Calculated properties

When the reaction Si-H* + MoOCl4 → Si-MoOCl3* + HCl (ligand exchange on a hydrogen-ended surface) on Si(100)-(2×1), with one H on each dimer atom (1.18 nm² cell) is calculated with r2SCAN+rVV10 (remark: not checked against measurements), the reaction energy (from the separated reactants to the separated products) is 0.05 eV, the reaction energy (from the separated reactants to the separated products, at the best site found) is -0.04 eV, the reaction energy (from the separated reactants to the adsorbed products, before desorption) is -0.09 eV and the desorption energy of the gaseous product is 0.14 eV.
When the reaction Rh(EtCp)* → Rh(cyclo[C(CHCH3)CHCHCHCH])* + H* on Rh(211) is calculated with rev-vdW-DF2 (remark: this method puts whole depositions too far uphill), the reaction energy (each species adsorbed separately) is -0.35 eV.